DFT results

DFT-PBE predicts that the (110) aluminum arsenide surface (10.1 Å thick layer) has an E_surf of 0.7 J/m2.
DFT-PBE predicts that a neutral vacancy on the W sublattice (VW) in a sheet of MoS₄W (periodic cell with 36 atoms) has an E_vac − E_CBM of 5.5 eV.
PBE+D3(BJ) gives Ti-site Sc (ScTi) in 1T-titanium(IV) sulfide (doped with 16.7% scandium and biaxially strained by +3% in the (0001) plane) a unit cell dimension a of 3.458 angstrom, a unit-cell parameter c of 5.420 angstrom, a mean dopant-site bond length (CN = 6) of 2.525 angstrom and a change in average atomic volume of -0.516 %.
DFT-PBE gives FeSi-type GaPt a volume per atom of 15 Å³ per atom.
DFT-PBEsol predicts that orthorhombic Ga₂Li₂Se₃Te (Fmm2) has an E_form of -0.8 eV atom⁻¹.
DFT-r2SCAN gives the (100) orthorhombic HfO₄Sn surface (Cmmm) (16.9 Å thick layer) a mean nearest-neighbour distance of 2.033 angstrom, a slab thickness between the outermost nuclei of 16.18 angstrom and a shortest interatomic distance of 1.955 angstrom.
DFT-r2SCAN predicts that kappa-carbide AlCFe₃ (remark: doubtful) has a bulk modulus K of 174 GPa.
DFT (LDA) gives a freestanding sheet of monoclinic HfPtSSe₃ (Pm) (1 monolayer) an energy of cleavage of 0.4 J/m2.
r2SCAN+D3(BJ) gives a freestanding sheet of rhombohedral Cd₂ClI₃ (R3̄m) (1 monolayer) an E_vac − E_CBM of 3.9 eV.
As measured, undoped ZnSe0.5Te0.5 (alloy, F-43m) has a band gap of 2.3 eV. optB88-vdW gives a neutral vacancy on the Zn sublattice (VZn) (next to 3 Se and 1 Te) in rhombohedral SeTeZn₂ (R3m) (periodic cell with 28 atoms) a calculated largest energy gap near the Fermi level of 1.011 eV and a calculated HOMO-LUMO energy gap ΔEHL of 0.000 eV.
DFT-PBEsol gives Zr-site Nb (NbZr) in monoclinic N₂TiZr (C2/m) (12.5% Nb doping) a DOS near EF (about ±0.4 eV) of 0.410 states/eV per atom.
DFT-PBEsol predicts that trigonal AlGa₅N₆ (P3m1) has a unit cell dimension a of 3.170 angstrom and a unit-cell parameter c of 15.46 angstrom.
DFT-PBEsol gives the (001) surface of β-FeB (Pnma) (7.9 Å film) a magnetization M of 0.8 μB/atom.
PBE+D3 predicts that a freestanding sheet of rhombohedral GaInSe₂ (R3m) (1 monolayer) (remark: doubtful) has an ionization energy of 5.8 eV.
PET-OMAD-S (machine-learned potential) gives the (100) B11 AgTi surface (4.3 Å thick layer) an E_surf of 1.9 J/m2.
DFT-PBEsol predicts that TiNiS2 (Imm2) has an E_form of -1.1 eV atom⁻¹.
DFT-PBEsol predicts that the (001) tetragonal CoCu₂ surface (I4/mmm) (11.0 Å thick layer) has a DOS near EF (about ±0.2 eV) of 0.895 states/eV per atom, a spin polarisation of the electronic states near the Fermi level of -62.97 % and a maximum local spin moment of 1.669 μ_B.
DFT-PBEsol gives the (112̄0) rhombohedral Cd₅S₄Se surface (R3m) (4.2 Å thick layer) an E_surf of 0.3 J/m2.
DFT-r2SCAN predicts that monoclinic C₅Mo₆ (C2/m) has a shortest interatomic distance of 1.976 angstrom.
DFT-r2SCAN gives a neutral O interstitial (Oᵢ) in hexagonal MoSe₄Zr (P6̄m2) (periodic cell with 24 atoms) a DOS near EF (about ±0.4 eV) of 0.102 states/eV per atom.
vdW-DF-cx gives the (110) surface of SrSi2 (I41/amd) (7.7 Å film) a DOS near EF (about ±0.2 eV) of 0.448 states/eV per atom.
optB88-vdW gives a slab model of the (100) surface of IrPtSi₂ (slab thickness of about 7 Å, indexed in the ordered cell, Ir atoms nearest the surface replaced with Ru) an electron work function of 5.0 eV.
As measured, bulk BN (phase not stated) has a band gap of 6.4 eV (300 K, indirect). DFT-PBE gives the (101̄0) wurtzite boron nitride surface (8.9 Å thick layer) a calculated bandgap energy of 3.8 eV.
PW91 predicts that the (010) orthorhombic AgCa surface (Cmcm) (11.4 Å thick layer) has a calculated bandgap energy of 0.0 eV.
MEAM (force field) predicts that the (100) Pt2Mo-type Ni₂V surface (3.7 Å thick layer) has an E_surf of 2.4 J/m2.
AM05 gives the (010) monoclinic HfS₄Sn surface (Pc) (12.6 Å thick layer) an E_vac − E_CBM of 5.3 eV.
DFT-PBEsol predicts that a neutral vacancy on the O sublattice (VO) (3-fold site) in sanmartinite (zinc tungstate) (periodic cell with 24 atoms) has an average outward relaxation of the first-neighbor shell around the defect of -0.206 angstrom and a displacement d_max of the most displaced host atom of 0.725 angstrom.
HSE06@PBE predicts that the (010) surface of SnSiO4 (Cmmm) (13.0 Å film) has an ionization energy of 8.6 eV.
DFT (LDA) gives the (001) surface of MgGeO3 (C2/m) (12.5 Å film) (remark: doubtful: it includes the strain energy of another functional's geometry) an E_surf of 0.9 J/m2.
DFT-PBEsol predicts that monoclinic Cd₄LaNaP₄ (P2/m) has a unit cell dimension a of 7.017 angstrom, a b-axis lattice constant of 4.289 angstrom, a unit-cell parameter c of 7.411 angstrom, a density of 5.476 g cm⁻³, a mean nearest-neighbour distance of 2.668 angstrom and an angle β between the conventional lattice vectors a and c of 90.54 deg.
DFT-PBE gives a neutral vacancy on the Al sublattice (VAl) (next to 2 As and 2 P) in orthorhombic Al₂AsIn₂P₃ (Amm2) (relative to the pure elements, supercell of 32 atoms) a formation enthalpy of 4.2 eV.
DFT-PBE predicts that Al-site Cd (CdAl) (next to 3 Ag, 6 Al, 4 Co and 1 Ru) in trigonal AgAl₆Co₃Ru₂ (P3̄m1) (5.56% Cd doping) has a DOS near EF (about ±0.4 eV) of 0.504 states/eV per atom, a spin polarisation of the electronic states near the Fermi level of -4.30 %, a total magnetic moment per cell of 3.479 μ_B and a maximum local spin moment of 0.573 μ_B.